Calculated properties

We ran RPBE ΔSCF on r2SCAN+rVV10 geometries on a surface Al atom (bonded to 9 Al, and to N of the adsorbate; 0.2 Å above the adsorbate-free surface's top heavy atom; one of 2 alike) beside the adsorbed product of the step N2H4 → NH2* + NH2* (N2H4 dissociates at its N-N bond) on bare Al(111) (coverage 0.91 per nm²) (remark: its lab check passed, but had no case like this; the product may have lower forms) and found that its Al 2p3/2 BE (vs. E$_F$, one-point calibration to experiment) is 73.06 eV and its Al 2p3/2 binding energy shift relative to the substrate peak is 0.42 eV.
When Te-substituted AlAs (F-43m, 1.56% Te occupancy on the As site, 3.4×10²⁰ cm⁻³) (periodic dopants in charge state q = 0, undoped lattice parameters from r2SCAN) is calculated with r2SCAN meta-GGA (remark: not checked against measurements), the mean Δa/a$_0$ (free cell) is 0.099 %, the linear lattice strain per unit dopant concentration is 2.89 Å^3 and the calculated strain-only band gap change ΔE$_g$ on doping is 0.004 eV.
When the W-O hydrolysis step in acidic wet etching of WO$_3$ (modeled by the WO$_2$(OH)-OWO$_2$OH cluster) with aqueous H$_3$O⁺ (1 M etchant, +3 explicit H2O, hydrolytic cleavage) is calculated with LC-ωPBE-D3(BJ)/SMD//B3LYP-D4 (remark: this method missed its lab check; includes the metal's uptake of water; the metal may hold too few waters; forms with a further bridge, which can be much lower, were left out), the free energy of the pre-reaction complex with respect to the isolated reactants at 25 °C is -18.9 kJ mol⁻¹, the Gibbs energy of activation Δ‡G from separated reactants (tungsten–oxygen bond cleavage, T = 25 °C) is 27.1 kJ mol⁻¹ and the G(product complex) − G(separated reactants) at 25 °C is 12.1 kJ mol⁻¹.
We ran PBEsol on HSE06 geometries on Re on Ti's site in tetragonal SrTiO3 (I4/mcm) (charge +1, spin 1, about C1 symmetry, nucleus: O with 1 Re at 1.91 Å, 1 Ti at 2.07 Å and 2 Sr at 2.71 to 2.72 Å, 1.91 Å from the atom with the most spin, mean of 2 alike) (remark: some of the distortion may be the host's own) and found that its ¹⁷O A$_{iso}$ is 0.23 MHz, its ¹⁷O anisotropic HFCC A$_{aniso}$ (A∥ = A$_{iso}$ + 2A_aniso) is -5.67 MHz and its ∫(ρ↑ − ρ↓) dV over the atom's Voronoi cell is 0.075 electrons.
We ran harmonic transition-state theory on rev-vdW-DF2 on the reaction chd* → cyclo[CH2CHCHCHCHCH]* + H* on Ru(0001) precovered with 1.3 PhEt per nm² (1.59 nm² cell, PhEt: ethylbenzene, chd: 1,3-cyclohexadiene) (remark: this method missed its lab check on clean surfaces' barriers; may be too fast, as any rise to the separated fragments isn't counted) and found that its log10 k$_f$(200 °C) in s⁻¹ is 13.0, its log10 k$_f$(300 °C) in s⁻¹ is 13.1 and its log10 k$_f$(400 °C) in s⁻¹ is 13.1.
When interstitial H in non-crystalline In-Zn oxide of metal ratio In:Zn = 1:3 (153-atom cell, configuration 7, Fermi energy at the conduction band edge, ½H$_2$ reference) is calculated with r2SCAN meta-GGA (remark: a learned potential made the glass; the activation energy is too high, to judge by measurements), the ΔE$_f$(min) + ΔE$_m$(long-range) for charge state +1 is -0.26 eV.
When an O atom (bonded to 1 In, 1 Ga and 1 Zn; 2.15 Å from the defect) at interstitial H (charge -1; as a hydroxyl; nearest metals Ga at 2.6 Å, Ga at 2.7 Å, In at 2.9 Å, Ga at 3.0 Å and Ga at 3.4 Å) in InGaZnO$_4$ (amorphous) is calculated with r2SCAN meta-GGA (remark: not checked against measurements; a learned potential made the glass; metals trap two of the electrons, and in HSE06 such forms are almost never as stable as charge +1; includes a lasting rearrangement of the glass; without the cell's charged background, about 0.2 eV higher per unit of positive charge; with the core hole its sign may differ), the ΔE$_B$(O 1s, initial state) with respect to the pristine-film O average is 0.00 eV and the initial-state chemical shift of the O 1s XPS binding energy from the same atom's defect-free value is 0.15 eV.
When the reaction Co(Me-amd)2(g) + 2 SiH4(g) → CoSi2(s) + C2H4(g) + C2H2(g) + 4 HCN(g) + 8 H2(g) (Me-amd: N,N'-dimethylacetamidinate) is calculated with r2SCAN+rVV10//rev-vdW-DF2 (remark: this method missed its lab check, putting depositions too far uphill), the reaction energy (electronic) is 8.40 eV, the ΔG at 200 °C with each gas at 1 bar is 0.09 eV, the ΔG at 300 °C with each gas at 1 bar is -1.34 eV and the ΔG at 400 °C with each gas at 1 bar is -2.79 eV.
When Si on Al's site next to Zr on Al's site in alpha-Al2O3 (R-3c) (charge -1, spin 1/2, about C1 symmetry, nucleus: Zr with 6 O at 2.10 to 2.23 Å, part of the defect and with the most spin) is calculated with PBEsol on HSE06 geometries (remark: not checked against measurements; this charge is never the stable one), the C$_Q$(⁹¹Zr) is 25.5 MHz.
When an ordered monolayer of the thiol C11H22S (R-SH → RS* + ½ H2, R = undec-10-enyl) on pristine (111) facet of Ir (molecular coverage 4.49 nm⁻², 2 per periodic cell) is calculated with optB88-vdW on rev-vdW-DF2 geometries (remark: not checked against measurements; a thicker slab probably binds a little more strongly), the SAM formation energy per molecule vs the unfunctionalized surface and gas-phase precursor (negative if exothermic) is -2.83 eV.
When Cr$_{\mathrm{i}}$ diffusion in Ti$_2$CN (I4$_1$/amd) (alloy with ordered site occupancies) is calculated with RPBE on r2SCAN geometries (remark: not checked against measurements), the diffusion barrier along [100] is 0.51 eV, the barrier to long-range 3D migration is 0.99 eV and the dissolution energy of Cr at the rate-limiting saddle point (reference: bulk chromium) is 7.27 eV.
We ran r2SCAN on HSE06 geometries on Ca on Y's site next to N on O's site in cubic Y2O3 (Ia-3) (charge +1, spin 1/2, on the Y site with 6 O at a mean 2.28 Å, about C1 symmetry, nucleus: O with 1 N at 1.39 Å, 1 Ca at 2.32 Å and 2 Y at 2.44 to 2.52 Å, 1.39 Å from the atom with the most spin) and found that its electric quadrupole interaction constant eQV_zz/h of O-17 is -11.4 MHz and its ∫(ρ↑ − ρ↓) dV over the atom's Voronoi cell is 0.210 electrons.
We ran optB86b-vdW on r2SCAN geometries on Sn on Mo's site in MoC (P-6m2) (rich limits set by the pure elements or spontaneous vacancies, ignoring other compounds) (remark: not checked against measurements) and found that its solution energy of Sn under Mo-rich conditions, relative to bulk Sn is 5.35 eV and its solution energy of Sn under C-rich conditions, relative to bulk Sn is 4.90 eV.
We ran DFT (PBEsol) on the band of the antisymmetric Si-C stretch of CH3 bonded to Si (mixed with the rock of CH3 bonded to Si; skeletal bend at Si bonded to two C and two N; the higher in wavenumber of 2 such; one mode per cell) at the reacting site after the step N-H* + SiMe3(NMe2) → N-SiMe2(NMe2)* + CH4 on β-Si3N4(0001) with 6.0 NH2 and 6.0 NH per nm² (1.5 nm² cell) (remark: the product may have lower forms) and found that its average bond length for the stretching mode is 1.875 Å.
When the ligand transfer F* + SiI4 → I* + SiFI3, which hands I to a top Hf atom (originally bonded to 6 F) on (100) surface of HfF$_4$ (surface unit cell of 1.52 nm²) is calculated with r2SCAN+rVV10 (remark: the product has a lower form), the zero-point correction to ΔE$_r$, non-interacting reactants to non-interacting products is 0.01 eV.
When a Zn atom (bonded to 4 O at 1.92 to 2.25 Å) in amorphous indium gallium zinc oxide with an atomic ratio of In:Ga:Zn = 5:1:6 (quenched structure 7, no defects) is calculated with r2SCAN with semicore states (remark: such values missed their lab check; a learned potential made the glass), the ⁶⁷Zn quadrupole coupling constant (C_Q) is -33.3 MHz.
When barium and niobium co-doped tetragonal-phase Hf$_{0.5}$Zr$_{0.5}$O$_2$ (P42/nmc), at 6.25% and 12.5% of cation sites, respectively (zero pressure, one Hf$_{13}$Zr$_{13}$Nb$_4$Ba$_2$O$_{64}$ SQS) is calculated with HSE06 on r2SCAN+rVV10 geometries (remark: not checked against measurements; the tetragonal cell is distorted, and is tetragonal only on average), the calculated band-gap energy (counting any defect levels) is 4.4 eV.
When the elementary step Al(C$_2$H$_5$)$_2$F* → Al(C$_2$H$_5$)F* + C$_2$H$_5$* on RuAl(110) with mixed Al/Ru termination is calculated with optB88-vdW//rev-vdW-DF2 (remark: this method puts whole depositions too far uphill), the ΔE$_r$ (each adsorbed species calculated separately) is -0.13 eV.
We ran RPBE on r2SCAN geometries on P on Ru's site in amorphous Ru37Ta37N26 (mean over sites) (remark: not checked against measurements; a learned potential made the glass; only 2 sites gave a value) and found that its ΔE$_{sub}$, reference: bulk P, bulk Ru is -0.77 eV.
When an excess Y atom dissolved in porous OSG (SiCOH) at two methyl groups per three Si (total charge +1, E$_F$ halfway between the band edges, sample mean over cells with the metal at each cell's lowest-energy site) is calculated with DD-PBE0 on r2SCAN geometries (remark: not checked against measurements; the glass is a bond-switching model), the solution energy with a gas-phase Y atom as reference is -5.58 eV.
When a Mo atom (in a molecule with no bond to the surface; bonded to 6 C) of intact adsorbed Mo(CO)6 on am-HfO$_2$ with a surface OH concentration of 6.7 per nm² (adsorbed at a surface density of 0.84 × 10¹⁴ per cm²) is calculated with r2SCAN ΔSCF on r2SCAN+rVV10 geometries (remark: not checked against measurements; one small patch, and a learned potential made the glass; less sure for a transition metal in a compound), the Mo 3d5/2 BE shift from Mo bonded to 6 C in gaseous hexacarbonylmolybdenum is -0.85 eV, the initial-state part of the Mo 3d5/2 shift (relative to Mo bonded to 6 C in gaseous hexacarbonylmolybdenum) is 0.03 eV and the final-state (screening) part of the Mo 3d5/2 shift (relative to Mo bonded to 6 C in gaseous hexacarbonylmolybdenum) is -0.88 eV.
When the surface step SiH$_3$CH$_3$(ads) → CH$_3$(ads) + SiH$_3$(ads) on Co/Si-terminated CoSi(100) with a preadsorbed PF$_3$ coverage of 4.3 nm⁻² (1.17 nm² surface supercell) is calculated with RPBE//rev-vdW-DF2 (remark: the clean surface's value is doubtful), the change in transition-state energy from the clean surface, with both energies relative to the gas is 1.18 eV.
We ran transition-state theory with Eckart tunneling on r2SCAN-D4//ωB97X-D3(BJ) on the gas-phase formation of SiBr$_2$I$_2$ and HBr from SiBr$_3$I and HI by protonolysis (remark: the same calculation in ωB97M-V missed its lab check on rates) and found that its log10(k$_∞$/cm³ molecule⁻¹ s⁻¹) at 100 °C is -35.1, its log10(k$_∞$/cm³ molecule⁻¹ s⁻¹) at 200 °C is -30.5, its log10(k$_∞$/cm³ molecule⁻¹ s⁻¹) at 300 °C is -27.4 and its log10(k$_∞$/cm³ molecule⁻¹ s⁻¹) at 400 °C is -25.2.
We ran r2SCAN+rVV10 on the reaction O-SiH2(NMe2)* + H2O → O-SiH2(OH)* + HNMe2 (co-reactant's ligand exchange; following O-H* + SiH2(NMe2)2 → O-SiH2(NMe2)* + HNMe2; the grafted Si is bonded to one O of the surface) on α-cristobalite SiO2(101) with 4.9 single silanols per nm² (1.63 nm² cell) (remark: this method missed its lab check on barriers) and found that its barrier height ΔE‡ referenced to the adsorbed reactant state is 0.55 eV, its E$_{TS}$ relative to the separated reactants is -0.16 eV, its activation barrier for the reverse reaction, starting from the adsorbed products is 0.64 eV and its maximum rise in energy from any state to a later one on the full reaction and desorption profile is 0.72 eV.